Calculated properties

With DFT-PBE, we obtain for NaBiZr2O6 in Amm2, orthorhombic an E_f of -2.56 eV per atom.
With SCAN, we obtain for Y5InN6 in C2/m, monoclinic (remark: doubtful: it includes the strain energy of another functional's geometry) an E_f of -1.67 eV per atom.
With MACE-MPA-0 (machine-learned potential), we obtain for Hf3Zr2TiN6 in Cm, monoclinic an E_f of -1.78 eV per atom.
Calculations on ZrVSiN in R3m with DFT (r2SCAN) yield an E_f of -0.85 eV per atom.
With r2SCAN+D3(BJ), we obtain for NdAuCd in P63/mmc (remark: doubtful: it includes the strain energy of another functional's geometry) an E_f of -0.66 eV per atom.
With MACE-MPA-0+D3(BJ) (machine-learned potential), we obtain for CdMgBr2I2 in Pmm2, orthorhombic an E_f of -1.23 eV per atom.
Calculations on TaAl in Cmmm with DFT (r2SCAN) yield an E_f of -0.25 eV per atom. Measurements on TaAl (phase not stated) find a formation enthalpy of -19.2 kcal/mol (298 K).
Calculations on SbBiSeTe2 in R3m, rhombohedral with PET-OMAD-S (machine-learned potential) (remark: doubtful: it includes the strain energy of another functional's geometry) yield an E_f of -0.24 eV per atom.